First-principles data

La6C2NF3 (C2/m) was studied in r2SCAN, where its stiffness coefficient c11 equals 157 GPa, its stiffness coefficient c12 equals 54.1 GPa, its stiffness coefficient c13 equals 60.2 GPa, its stiffness coefficient c22 equals 155 GPa, its stiffness coefficient c23 equals 58.9 GPa and its stiffness coefficient c33 equals 102 GPa.
Within r2SCAN+U, YPu3O8 (R-3m) is found to have an Y-site V_zz of 1.17 ×10²¹ V/m² and an yttrium electric field gradient (EFG) asymmetry parameter of 0.40.
Within r2SCAN+rVV10, Na2I3Br6 (No. 15) is found to have a shortest I–Br distance of 2.68 Å and a shortest Na–Br distance of 2.89 Å.
C11H7Co2N3O7 (No. 2) was studied in r2SCAN+rVV10, where its ΔE to next VB (same spin) equals 0.06 eV and its E_VBM − E_VBM(opposite spin) equals 0.16 eV.
Within r2SCAN+rVV10, KPaS2 (No. 166) is found to have a DOS at the Fermi level of 0.52 per eV per atom.
Within r2SCAN, Ti6CoGe2 (No. 189) is found to have an average Bader volume per Ti atom of 12.2 Å3, an average Bader volume per Co atom of 20.7 Å3 and an average Bader volume per Ge atom of 23.5 Å3.
Within r2SCAN, Hf2Ni3PdAl2 (No. 156) is found to have a stiffness coefficient c11 of 265 GPa, a stiffness coefficient c12 of 127 GPa, a stiffness coefficient c13 of 116 GPa, a stiffness coefficient c33 of 260 GPa, a stiffness coefficient c44 of 62.9 GPa and a stiffness coefficient c14 of 7.4 GPa.
C8H12N2O2 (P21/c) was studied in r2SCAN+rVV10, where its m_h* (∥ a) equals 1.9 m_e.
C4H6Cl2N2OV (No. 2) was studied in r2SCAN+rVV10, where its rigidity modulus equals 7.7 GPa, its E-modulus equals 18.9 GPa, its Poisson coefficient equals 0.22, its crystallographic density D_x equals 1.81 g/cm3, its hydrostatic bulk modulus equals 10.1 GPa and its elastic anisotropy index Aᵁ equals 4.2.
Within r2SCAN + SOC, V6Mn5Ni (No. 71) is found to have an orbital magnetic moment of nickel with spins along the a axis of 0.010 μ_B and a Ni orbital moment for magnetization along the b axis of 0.010 μ_B.
Within r2SCAN, Fe2PdPt6 (C2/m) is found to have a DOS at the Fermi level (SOC included) of 0.75 per eV per atom.
Within r2SCAN shifted to the HSE06 gap, LiGaF4 (No. 65) is found to have an a-axis refractive index at 589 nm of 1.45, a b-axis refractive index at 589 nm of 1.43 and a real part of the refractive index for E ∥ c at 589 nm of 1.46.
Within HSE06, CuInNpSe3 (No. 63) is found to have a theoretical E_gap of 0.88 eV.
V6FeAl (Pm-3) was studied in r2SCAN, where its DOS at the Fermi level equals 0.62 per eV per atom.
Within r2SCAN+rVV10 shifted to the HSE06 gap, Mo3Se2S4 (No. 187) is found to have a theoretical absorption edge offset above E_g of 0.70 eV, a direct absorption onset at α = 10 μm⁻¹ of 2.14 eV, a direct optical absorption coefficient α at λ = 589 nm of 8.7 per μm and an ideal solar cell efficiency for a 0.5 μm thick absorber with direct absorption only of 15.1 %.
Ti4Mo3Cu (Pmmm) was studied in r2SCAN, where its average Bader volume per Ti atom equals 10.6 Å3, its average Bader volume per Mo atom equals 20.9 Å3 and its average Bader volume per Cu atom equals 17.8 Å3.